DFT results

[r2SCAN meta-GGA] Sr2LaTaO6 [C2/m]: density = 6.464 g/cm³, mean distance to the nearest neighbour = 2.140 Å, lattice constant a = 10.20 Å, lattice constant b = 5.972 Å, lattice constant c = 6.017 Å, β of the conventional cell = 124.0 °
[r2SCAN meta-GGA] Y4SeO3F4 [I4mm]: density = 5.735 g/cm³, mean distance to the nearest neighbour = 2.328 Å, lattice constant a = 5.054 Å, lattice constant c = 12.66 Å, mean distance from O to its 5 nearest neighbours = 2.568 Å, mean distance from Se to its 5 nearest neighbours = 2.644 Å
[r2SCAN meta-GGA] ScTi2Nb3Mo3Ga3 [Cmm2]: density = 7.666 g/cm³, mean distance to the nearest neighbour = 2.743 Å, lattice constant a = 4.674 Å, lattice constant b = 14.02 Å, lattice constant c = 6.058 Å, mean distance from Ti to its 14 nearest neighbours = 2.965 Å
[GGA-PBEsol] Ag3LiS2 [R-3m]: density = 4.741 g/cm³, mean distance to the nearest neighbour = 2.319 Å, lattice constant a = 6.633 Å, lattice constant c = 10.88 Å, mean distance from the Li site to its 2 nearest neighbours = 2.318 Å
[r²SCAN+D3(BJ)] BiIn3S2Te4 [R3m]: density = 6.430 g/cm³, mean distance to the nearest neighbour = 2.835 Å, lattice constant a = 4.151 Å, lattice constant c = 58.55 Å, mean distance from the In site to its first shell of neighbours = 2.908 Å
[r2SCAN meta-GGA] Zr3HfAl8 [P3m1]: density = 5.295 g/cm³, mean distance to the nearest neighbour = 2.761 Å, lattice constant a = 5.266 Å, lattice constant c = 8.722 Å, mean distance from the Zr site to its 16 nearest neighbours = 3.135 Å
[r2SCAN meta-GGA] In2Al4N5As [Cm]: density = 4.898 g/cm³, mean distance to the nearest neighbour = 1.969 Å, lattice constant a = 18.00 Å, lattice constant b = 3.355 Å, lattice constant c = 5.417 Å, β of the conventional cell = 90.13 °
[r2SCAN meta-GGA] Ba2SeH2 [I4/mmm]: density = 4.852 g/cm³, mean distance to the nearest neighbour = 2.812 Å, lattice constant a = 4.198 Å, lattice constant c = 13.81 Å, mean distance from the Ba site to its 4 nearest neighbours = 2.640 Å